{"compound": "Rb3BiCl6", "space_group": "P21/c", "method": "r2SCAN+rVV10", "volume [Å³/atom]": 33.8}
{"compound": "K3InSb2", "space_group": "Ibam", "method": "r2SCAN+rVV10", "mean electron effective mass [m_e]": 0.64}